Simulation summary

MnHgTe2 (manganese mercury telluride) [R-3m, rhombohedral], (11-20) slab, slab thickness = 7.6 Å; PBEsol; mean NN distance: 2.712 angstrom; slab thickness between the outermost nuclei: 6.124 angstrom; shortest interatomic distance d_min: 2.544 angstrom
Hf-Ti-In compound Hf3TiIn [Cmcm, orthorhombic], (010) slab, slab thickness = 11.3 Å; HSE06; workfunction: 4.3 eV
Ta-Mo compound Ta3Mo4 [R-3m, rhombohedral], (0001) slab, slab thickness = 13.0 Å; HSE06 (remark: doubtful: it includes the strain energy of another functional's geometry); surface energy γ: 3.9 J m⁻²
Hf4Ru7Ge6 [Im-3m], neutral Ru vacancy (12-fold site), 34-atom cell, from the pure elements; PBEsol; formation enthalpy: 1.8 eV
RuPtO4 (ruthenium platinum oxide) [P2_1/c, monoclinic], neutral B interstitial defect (B_{i}), 24-atom host supercell; optB88-vdW; density of electronic states g(E) within roughly 0.4 eV on either side of the Fermi level: 0.408 states/eV per atom
molybdenite (MoS2) [P6_3/mmc, hexagonal]; DD-RSH-CAM; calculated largest spacing between adjacent energy levels near the Fermi level: 1.437 eV; calculated energy gap between occupied and unoccupied states: 1.437 eV
Mg2YSi2 [P4/mmm], neutral Si-on-Mg antisite (site 2 of 2), 30-atom cell, from the pure elements; r2SCAN; formation enthalpy: 1.3 eV
RhRb3ClF5 [Cm, monoclinic]; PBEsol; relative permittivity ε_r (electronic contribution, averaged over directions): 2.201; long-wavelength refractive index n_∞ averaged over polarisation directions: 1.484
Al5NP3As(100) surface [Imm2, orthorhombic], slab thickness = 7.5 Å; HSE12s; calculated E_gap: 1.7 eV
CsIF6 [R-3, rhombohedral], S-for-F substitution (S_{F}), 1 in every 18 substituted; HSE06; calculated largest spacing between adjacent energy levels near the Fermi level: 2.736 eV; calculated energy gap between occupied and unoccupied states: 1.696 eV; total spin magnetic moment of the cell: 1 μ_B; largest atomic spin magnetic moment: 0.194 μ_B
Ag4GeSb3Te8 [R-3m, rhombohedral], Se-for-Te substitution (Se_{Te}) (next to 3 Ag and 3 Sb), with 12.5% selenium; r2SCAN; density of electronic states g(E) within roughly 0.4 eV on either side of the Fermi level: 0.257 states/eV per atom
zinc blende GaN [F-43m, cubic], neutral N vacancy (V_{N}), gallium-rich, 32 atoms/cell; PBEsol; formation enthalpy: 2.7 eV